DFT results

crystal	system	method	remark	result
Ag at the Σ5 (210)[001] symmetric tilt grain boundary in fcc Ir	substituting for Ir 3.7 Å from the boundary plane, one solute atom per 0.83 nm²	DFT (r2SCAN)	this method missed its lab check	segregation energy from a substitutional site in bulk Ir (negative if bound) -0.18 eV
otherwise H-covered Si(001)-2×1 with rebonded SB steps	reaction SiH3Cl(g) → SiH2Cl* + H* (dissociative adsorption) at two neighbouring rebonded atoms at a step's foot (bare Si and bare Si), 4.73 nm² cell	HSE06-D3(BJ)//r2SCAN+rVV10	not checked against measurements	adsorption energy before reaction (negative if bound) -0.46 eV; reaction energy (from the separated reactants to the product) -2.72 eV